Simulation summary

## Ga2Al2N3P (space group Cmm2), +1.5% biaxial strain in the (001) plane
DFT (PBEsol) results
energy relative to the unstrained cell: 3.740 meV/atom
mean in-plane stress, positive in tension: 3.070 GPa

## Al₄P₂AsSb (space group Amm2), (001) biaxial strain, ε = -0.75%
PET-OMat-S+D3(BJ) (machine-learned potential) results
energy relative to the unstrained cell: 0.801 meV/atom
mean in-plane stress, positive in tension: -0.753 GPa

## ordered AlP₀.₅Sb₀.₅ (space group R3m), (0001) biaxial strain, ε = -1.2%
PET-OMat-S (machine-learned potential) results
energy relative to the unstrained cell: 2.718 meV/atom
mean in-plane stress, positive in tension: -1.461 GPa

## RbAlPH (space group P6₃mc), (0001) biaxial strain, ε = +3%
rev-vdW-DF2 results
energy relative to the unstrained cell: 12.28 meV/atom
mean in-plane stress, positive in tension: 2.880 GPa

## BSi₂As (space group I4̄2d), (100) in-plane biaxial strain of +1%, no out-of-plane cell relaxation
r2SCAN+SOC results
energy relative to the unstrained cell: 2.730 meV/atom
mean in-plane stress, positive in tension: 2.640 GPa

## Ga₄AlAs₃Sb₂ (space group R3m), (101̄0) biaxial strain, ε = -1.2%
DFT (PBEsol) results
energy relative to the unstrained cell: 2.394 meV/atom
mean in-plane stress, positive in tension: -1.414 GPa

## rhombohedral BiFeO₃ (space group R3c), (101̄0) biaxial strain, ε = -2%
PET-OMat-S (machine-learned potential) results
energy relative to the unstrained cell: 5.398 meV/atom
mean in-plane stress, positive in tension: -3.441 GPa

## Cu₂HgSiSeS₂Te (space group Cm), uniaxial strain ε = -1.5% along [100]
DFT (PBEsol) results
energy relative to the unstrained cell: 1.434 meV/atom
uniaxial stress, positive in tension: -1.411 GPa

## ZnO, uniaxial strain ε = +0.5% along [11̄00]
PET-OMAD-S+D3(BJ) (machine-learned potential) results
energy relative to the unstrained cell: 0.085 meV/atom
uniaxial stress, positive in tension: 0.500 GPa

## AuInTe₂ (space group P1), (001) biaxial strain, ε = +1.6%
DFT (r2SCAN) results
energy relative to the unstrained cell: 2.684 meV/atom
mean in-plane stress, positive in tension: 0.798 GPa

## Mg₂BeS₃ (space group Cc), +1.5% shear, axes [010] and [001]
DFT (r2SCAN) results
energy relative to the unstrained cell: 0.509 meV/atom
shear stress: 0.554 GPa

## Al₂In₂PAsSb₂ (space group Fmm2), uniaxial strain ε = +2% along [100]
DFT (PBEsol) results
energy relative to the unstrained cell: 2.606 meV/atom
uniaxial stress, positive in tension: 1.497 GPa

## Sr₂Ca₄TeSe₅ (space group C2), +3.38% shear, axes [100] and [010]
SevenNet-l3i5+D3(BJ) (machine-learned potential) results
energy relative to the unstrained cell: 2.473 meV/atom
shear stress: 0.840 GPa

## Ag₂ZnSiO₄ (space group Pc), (001) biaxial strain, ε = +1.5%
PET-MAD-S 1.6 (machine-learned potential) results
energy relative to the unstrained cell: 1.822 meV/atom
mean in-plane stress, positive in tension: 1.541 GPa

## LiSr₂AgO₄ (space group P4/mmm), uniaxial strain ε = -3% along [001]
rVV10 results
energy relative to the unstrained cell: 6.339 meV/atom
uniaxial stress, positive in tension: -4.820 GPa

## ordered Sc₀.₂₅Al₀.₇₅N (space group R3m), (0001) biaxial strain, ε = -0.75%
PET-MAD-S 1.6 (machine-learned potential) results
energy relative to the unstrained cell: 1.785 meV/atom
mean in-plane stress, positive in tension: -3.346 GPa